| crystal | symmetry | system | theory | magnetic moment [μB/atom] |
|---|---|---|---|---|
| full-Heusler InCo2Fe | - | +2% strain along [111], no Poisson relaxation | PBE | 1.29 |
| ZnMnOS | P3m1 | -2.25% strain along [0001], no Poisson relaxation | PBE | 1.25 |